| crystal | case | functional | remark | result |
|---|---|---|---|---|
| rutile cell of 12 TiO2 formula units with 2 Ti replaced with Sc and 1 O atom removed | lowest arrangement found, stress-free, space group Pm, the ideal rutile cell's axes a ≤ b, single domain at 0 K and fixed strain | LDA | the same calculation in r2SCAN+rVV10 missed its lab check; the rutile cell can't hold a distortion that may lower it; the cell is polar, so this may be a frozen ferroelectric's response; undoped rutile TiO2 comes out much too soft | orientationally averaged static dielectric constant 75.9; total (electronic + ionic) dielectric constant along a 62.1; static relative permittivity along the b axis 62.1; c-axis static dielectric constant 104 |
| rutile-structured TiO2 with Ti-site Hf substitution (1 in 8 f.u.) | (110) film at 0% biaxial strain, space group C2/m, the ideal rutile cell's axes a ≤ b, single domain at 0 K and fixed strain | LDA | the same calculation in r2SCAN+rVV10 missed its lab check; for one orientation of the dopants; undoped rutile TiO2 comes out much too soft | orientationally averaged static dielectric constant 186; static out-of-plane permittivity 139; total (electronic + ionic) dielectric constant along a 168; static relative permittivity along the b axis 168; c-axis static dielectric constant 223 |
| Y,Ga-codoped polar orthorhombic (Pca2_1) Hf0.5Zr0.5O2 with Y on 6.25% and Ga on 6.25% of the cation sites and compensating vacancies on 3.12% of the O sites | stress-free, one quasi-random Hf14Zr14Y2Ga2O62 cell | HSE06 | the cell is held, and may deform if free | tr(ε^S)/3 (static, relative) 24.3; static dielectric constant along the long a axis at fixed strain 20.7; constant-strain static dielectric constant, b-axis component 23.9; static relative permittivity εr along the polar c-axis at constant strain 28.4 |
| beryllium-doped ZrO2, monoclinic P21/c polymorph, 3.12% cation-site substitution, 1.56% of O sites vacant as compensation | clamped to the polar phase's (001) plane at 0% biaxial strain, in its own lowest orientation, one quasi-random Zr31BeO63 cell | LDA | not checked against measurements | tr(ε^S)/3 (static, relative) 19.2; clamped static out-of-plane κ for the long axis along the film normal and the 2-fold axis in the film plane 16.0; average high-frequency dielectric constant ε∞ 5.22; smallest principal static relative permittivity, strain-clamped 15.8; second-largest principal static permittivity at constant strain 20.6; maximum principal value of the clamped static dielectric tensor (constant strain) 21.2 |
| tetragonal (P42/nmc) ZrO2 with S on 3.12% of the anion sites | stress-free, Zr32O62S2 cell | r2SCAN+rVV10 | this method missed its lab check; the tetragonal cell is distorted, and is tetragonal only on average; functionals disagree widely | tr(ε^S)/3 (static, relative) 51.4; smallest principal static relative permittivity, strain-clamped 19.8; second-largest principal static permittivity at constant strain 48.9; maximum principal value of the clamped static dielectric tensor (constant strain) 85.7 |
| tetragonal P42/nmc phase of HfO2 with V substituting on 12.5% of the cation sublattice, charge-balanced by vacancies on 3.12% of the cation sites | stress-free, one quasi-random Hf27V4O64 cell | r²SCAN | the same calculation in r2SCAN+rVV10 missed its lab check; the tetragonal cell is distorted, and is tetragonal only on average | tr(ε^S)/3 (static, relative) 29.3; smallest principal static relative permittivity, strain-clamped 20.3; second-largest principal static permittivity at constant strain 29.5; maximum principal value of the clamped static dielectric tensor (constant strain) 38.1 |
| m-phase Hf0.5Zr0.5O2 (P21/c) with a tellurium content of 3.12% of all cations | stress-free, one quasi-random Zr16Hf15TeO64 cell | HSE06 | - | tr(ε^S)/3 (static, relative) 18.6; smallest principal static relative permittivity, strain-clamped 15.9; second-largest principal static permittivity at constant strain 19.3; maximum principal value of the clamped static dielectric tensor (constant strain) 20.7 |
| rutile TiO2 | (110) film clamped to the lattice of WO2, space group Imma, the ideal rutile cell's axes a ≤ b, single domain at 0 K and fixed strain | LDA | the same calculation in r2SCAN+rVV10 missed its lab check; undoped rutile TiO2 comes out much too soft | orientationally averaged static dielectric constant 57.5; static out-of-plane permittivity 58.1; total (electronic + ionic) dielectric constant along a 44.5; static relative permittivity along the b axis 44.5; c-axis static dielectric constant 83.6 |